According to DFT (r2SCAN), CoPt3 in Pm-3m has a formation energy of -0.13 eV per atom.